trigonal Na3InCl6 (P-31c)
functional: r2SCAN meta-GGA
depth of the self-trapped hole's level: 3.21 eV
hole self-trapping energy: 1.25 eV